Simulation summary

[ωB97M-V//ωB97X-D3(BJ)] gaseous PtMe(cod), name: (1,5-cyclooctadiene)(methyl)platinum: contribution of platinum 5d atomic orbitals to the molecular orbital holding the excess electron in the rearranged anion = 47 %, contribution of platinum 6s atomic orbitals to the molecular orbital holding the excess electron in the rearranged anion = 36 %, contribution of carbon 2p atomic orbitals to the molecular orbital holding the excess electron in the rearranged anion = 15 %, RMS radius of the excess-electron orbital in the rearranged anion = 1.7 angstrom